## B2 VRu (space group Pm-3m), Ca substituting for V, 1 in 16
DFT (r2SCAN) results
unit cell dimension a: 3.008 angstrom
average distance from the dopant site to its 8 nearest neighbors: 2.738 angstrom
change in average atomic volume: 2.197 %

## thortveitite (scandium disilicate), Fe_Sc, 1 in 8
hybrid DFT (HSE06) results
unit cell dimension a: 6.470 angstrom
unit cell dimension b: 8.472 angstrom
unit-cell parameter c: 4.684 angstrom
average distance from the dopant site to its 6 nearest neighbors: 2.051 angstrom
change in average atomic volume: -0.964 %

## As1 Mo1 P1 (space group C2/m, no. 12), Te_P, 1 in 12
DFT (r2SCAN) results
unit cell dimension a: 8.854 angstrom
unit cell dimension b: 3.284 angstrom
unit-cell parameter c: 7.658 angstrom
average distance from the dopant site to its 6 nearest neighbors: 2.700 angstrom
change in average atomic volume: 2.072 %

## Cu2 Ge1 La2 Sn1 (space group P-6m2, no. 187)
DFT (r2SCAN) results
unit cell dimension a: 4.439 angstrom
unit-cell parameter c: 8.313 angstrom

## Ba3Pd7Ag2 (space group C2/m)
DFT (r2SCAN) results
unit cell dimension a: 9.813 angstrom
unit cell dimension b: 5.667 angstrom
unit-cell parameter c: 9.607 angstrom

## InGaAl2P4 (space group P2221), Si substituting for P (next to 4 Al), 1 in 16
DFT (r2SCAN) results
unit cell dimension a: 5.593 angstrom
unit cell dimension b: 11.22 angstrom
unit-cell parameter c: 5.573 angstrom
average distance from the dopant site to its 4 nearest neighbors: 2.439 angstrom
change in average atomic volume: 0.856 %

## Mn3Ge (space group P63/mmc), Be substituting for Ge, 8.33% Be
DFT-PBEsol results
unit cell dimension a: 5.061 angstrom
unit-cell parameter c: 4.086 angstrom
average distance from the dopant site to its 12 nearest neighbors: 2.467 angstrom
change in average atomic volume: -1.364 %

## Cd3 Se1 Te2 (space group C222, no. 21), As_Te (site 2 of 3), 25% As
DFT (r2SCAN) results
unit cell dimension a: 6.283 angstrom
unit cell dimension b: 19.49 angstrom
unit-cell parameter c: 6.216 angstrom
average distance from the dopant site to its 4 nearest neighbors: 2.623 angstrom
change in average atomic volume: -3.942 %